DFT results

Calculations on an O atom (bonded to 1 In and 2 Ga; to 1 In, 2 Ga and 1 Zn without the defect; 2.89 Å from the defect) at an O vacancy (charge +2; the missing O was bonded to 2 Ga and 1 Zn; nearest metals Ga at 2.5 Å, Ga at 2.9 Å, Zn at 3.0 Å, Ga at 3.6 Å and In at 3.8 Å) in reduced-density amorphous InGaZnO4 (ρ = 4.75 g cm⁻³) with LAK on r2SCAN geometries (remark: such values missed their lab check; a learned potential made the glass) yield a nuclear quadrupole coupling constant C_Q of ¹⁷O of -3.57 MHz. Calculations on tetragonal Hf0.5Zr0.5O2 (P42/nmc) whose cation sites are 6.25% Y and 6.25% Gd and whose O sites are 3.12% vacant for charge compensation (zero external stress, random alloy modelled by one Hf14Zr14Y2Gd2O62 SQS) with HSE06 hybrid DFT (remark: not checked against measurements; the tetragonal cell is distorted, and is tetragonal only on average; nearer to cubic than to tetragonal) yield a direction-averaged optical permittivity of 4.48. Calculations on interstitial Cr in C (Fd-3m) with HSE06 hybrid DFT (remark: a lower state may be missing; this method missed its lab check on levels) yield an emission FWHM at 300 K for hole capture in charge state -1 of 0.31 eV. Calculations on the point defect Ge_Mo in 3R-MoS2 (R3m) with r2SCAN+rVV10 with HSE06 band edges yield a highest stable defect charge state of 0.00 e and a minimum stable charge state of -2 e. With RPBE//rev-vdW-DF2, we obtain for CuI* + Si* -> Cu* + SiI* on copper(111) (remark: only an estimate, as no saddle converged; the top lies below the separated reactants or products) an E_TS − E_IS, with the reactants adsorbed separately as the initial state of -0.14 eV. Calculations on the reaction cyclo[C(C(C)(CH))CHCHC(CH2)CHCH]* → cyclo[C(CC)CHCHC(CH2)CHCH]* + CH* on Ru(0001) with harmonic transition-state theory on rev-vdW-DF2 (remark: this method missed its lab check on barriers) yield a lg(k_fwd/s⁻¹) at 200 °C of 4.3, a lg(k_fwd/s⁻¹) at 300 °C of 5.9, a lg(k_fwd/s⁻¹) at 400 °C of 7.0 and a common logarithm of the rate constant of the back reaction in s⁻¹ per site, at 300 °C and unit coverages of 3.0. With LAK on r2SCAN geometries, we obtain for a Ga atom (bonded to 4 O at 1.82 to 1.91 Å) in amorphous phase of In-Ga-Zn-O with 1:1:2 cation stoichiometry (defect-free, melt-quenched sample 2) (remark: such values missed their lab check; a learned potential made the glass; the sign means little, as η is near 1) a C_Q(⁷¹Ga) of -12.8 MHz. Calculations on gaseous YCl2 (name: yttrium dichloride) with ωB97M-V//ωB97X-D3(BJ) yield an Y 5s contribution to the orbital from which the electron is removed in vertical ionisation of 63 %, an Y 4d contribution to the orbital from which the electron is removed in vertical ionisation of 22 %, a portion of the vertically ionised orbital falling outside the shells occupied in the free atoms of 14 % and a r_rms of the orbital vacated on vertical ionisation of 1.9 Å. With rev-vdW-DF2, we obtain for HCHO* on Al/Ni-terminated NiAl(110) (remark: this method missed its lab check on binding energies) a harmonic Gibbs free energy of adsorption at 10 Pa and 200 °C of 0.10 eV, a harmonic Gibbs free energy of adsorption at 10 Pa and 300 °C of 0.37 eV and a harmonic Gibbs free energy of adsorption at 10 Pa and 400 °C of 0.63 eV. Calculations on CH3CH adsorbed on the Rh(111) surface with RPBE//rev-vdW-DF2 (remark: the same calculation in rev-vdW-DF2 missed its lab check; some starts fell apart, so it may be short-lived) yield a formation energy referenced to gas-phase CH4 and H2 of 1.91 eV. Calculations on the gas-phase reaction AlMe2(OiPr) + NH3 → AlMe(NH2)(OiPr) + CH4 with ωB97M(2)//PBE0-D3(BJ) (remark: not checked against measurements; the barrier from the reactants' complex may be much higher) yield a ΔH‡ (298 K), one step, relative to separated reactants of 32.1 kJ mol⁻¹. With PBE0-D3(BJ)//ωB97X-D3(BJ), we obtain for gaseous CBr (name: bromomethylidyne radical) (remark: not checked against measurements) a vertical ionisation energy (VIE) of 9.12 eV, a vertical electron affinity (VEA) of 1.27 eV, an EA_adiab of 1.54 eV and an anion VDE of 1.92 eV. With r2SCAN ΔSCF on r2SCAN+rVV10 geometries, we obtain for a Cl atom (in Cl2H2NZr; bonded to Zr; accepting an H bond from N; Cl-Zr 2.56 Å) of the adsorbed product of the step N-ZrCl3* + NH3 → N-ZrCl2(NH2)* + HCl (earlier: ZrCl4 binds at N-H and loses Cl as HCl) on (0001)-oriented β-Si3N4 with surface concentrations of 6.0 × 10¹⁴ NH2/cm² and 6.0 × 10¹⁴ NH/cm² (coverage = 0.67/nm2) (remark: not checked against measurements; the product may have lower forms) a ΔBE(Cl 2p3/2) vs. Cl bonded to Zr in ZrCl4(g) of -4.39 eV, a Cl 2p3/2 initial-state shift vs. Zr-bound Cl in ZrCl4(g) of -3.46 eV and a final-state contribution to the Cl 2p3/2 core-level shift relative to Cl bonded to Zr in gas-phase ZrCl4 of -0.93 eV. Calculations on an isolated system of one neutral hydrogen atom and one neutral sodium atom (head-on approach along the lowest potential curve found, at the stated c.m. energy) with scalar-relativistic LDA (remark: not checked against measurements) yield a distance of closest approach at 1000 eV of 0.0943 Å. With r2SCAN molecular dynamics, we obtain for the recoil ejection of F from the surface of Si(111):H (1 H per top Si) after H → F exchange at 5.2 sites/nm² (single recoil event of 6.702 eV, outermost F knocked outward at 0° to the surface normal, 1 F-Si bond to the substrate, 1.15 nm² supercell at 0 K) a height gained by the fluorine atom after 6.86 fs of 0.53 Å, a height gained by the fluorine atom after 15.21 fs of 1.06 Å, a height gained by the fluorine atom after 24.21 fs of 1.50 Å, a height gained by the fluorine atom after 37.71 fs of 2.02 Å, a height gained by the fluorine atom after 54.21 fs of 2.54 Å and a height gained by the fluorine atom after 72.21 fs of 3.02 Å. Calculations on Si on Al's site in wurtzite AlN (P63mc) (charge 0, spin 1/2, about Cs symmetry, nucleus: N with 1 Si at 1.81 Å and 3 Al at 1.90 to 1.92 Å, 1.81 Å from the atom with the most spin) with HSE06 hybrid DFT (remark: this charge is never the stable one) yield a principal component of A(¹⁴N) with the smallest absolute value of 35.8 MHz, an intermediate-magnitude principal value of the ¹⁴N hyperfine tensor of 36.0 MHz, a ¹⁴N HFC tensor principal value of greatest magnitude of 39.8 MHz and a core spin-polarisation contribution to the ¹⁴N Fermi contact term of -0.42 MHz. Calculations on e + SnCl3(OAc) → OAc + SnCl3+ + 2e (dissociative ionization, gas phase) with r2SCAN-D4//ωB97X-D3(BJ) (remark: not checked against measurements) yield a thermodynamic threshold (T = 0 K) of 12.03 eV. With ωB97X-D3(BJ), we obtain for gaseous BEtCl2⁺ (doublet, cation of: dichloro(ethyl)borane) a Hirshfeld charge of the boron atom of 0.26 e, a net Hirshfeld charge on the Et ligand of 0.43 e, a Hirshfeld charge q(Cl) per atom of 0.15 e, a Hirshfeld spin population on the B atom of 0.18, an ethyl ligand spin population from Hirshfeld analysis of 0.58 and a Hirshfeld N_α − N_β for each Cl atom of 0.12. With transition-state theory on rev-vdW-DF2//r2SCAN+rVV10, we obtain for the reaction Mo(PhEt)2 → C16H19Mo* + H* (by C-H scission; Mo(PhEt)2 = bis(ethylbenzene)molybdenum) on clean (111) surface of platinum (surface cell area 1.07 nm², p = 10 Pa) (remark: this method missed its lab check on sticking probabilities; crowded by its periodic images; its electronic state is in doubt; with estimated vibrations) a log10 of the reverse rate constant in s⁻¹ at 250 °C of 2.5. Calculations on CoCl2 adsorbed on the Co(0001) surface with r2SCAN+rVV10//rev-vdW-DF2 (remark: the same calculation in rev-vdW-DF2 missed its lab check) yield an E_ads (negative if bound) of -3.11 eV and a formation energy relative to Co(s), HCl(g) and H2(g) of -2.20 eV. Calculations on polar orthorhombic ZrO2 with Ti substituting for 6.25% of the cations ((001)-oriented film, ε = +2% (biaxial), one Zr30Ti2O64 special quasirandom structure, monodomain, x1 along the long cell axis, x3 along P referenced to fluorite) with DFT (PBEsol) (remark: not checked against measurements) yield a piezoelectric strain coefficient d33,f of a clamped thin film, normal to the film plane of -6.63 pm/V. Calculations on an In atom (bonded to 5 O at 2.07 to 2.23 Å) in amorphous oxide of In and Ga in the atomic ratio 3:1 (defect-free, melt-quenched sample 4) with r2SCAN with semicore states (remark: such values missed their lab check, which had only other elements; a learned potential made the glass) yield a C_Q (e²qQ/h) of ¹¹⁵In of 143 MHz. Calculations on the gas-phase reaction Mo(OiPr)4 → MoH(OiPr)3 + Me2CO with ωB97M-V//PBE0-D3(BJ) (remark: not checked against measurements; a ground state's spin is unsure) yield an enthalpy of activation at 298 K (one step) of 113.0 kJ mol⁻¹, an activation Gibbs energy ΔG‡ at 298 K and 1 bar for a single step of 116 kJ mol⁻¹, an activation Gibbs energy ΔG‡ at 500 K and 1 bar for a single step of 117 kJ mol⁻¹ and an activation Gibbs energy ΔG‡ at 700 K and 1 bar for a single step of 117 kJ mol⁻¹. With r2SCAN-D4//ωB97X-D3(BJ), we obtain for the EI fragmentation Ru(CO)(NH3) + e⁻ → [CO]⁺ + Ru(NH3) + 2e⁻ (gas phase) (remark: not checked against measurements; a ground state's spin is unsure) a thermodynamic threshold (T = 0 K) of 17.05 eV.